When a surface Co atom (bonded to 9 Co, and to N of the adsorbate; 0.2 Å above the adsorbate-free surface's top heavy atom; one of 2 alike) beside intact adsorbed benzotriazole on clean (0001) surface of cobalt (surface coverage 1.19 nm⁻²) is calculated with RPBE ΔSCF on r²SCAN+rVV10 geometries (remark: its lab check passed, but had no case like this; its calibration, in a metal, may not carry over; about the mean of a spin-split line), the core-level Co 2p3/2 binding energy (from the Fermi level, calibrated to one measured line) is 778.14 eV.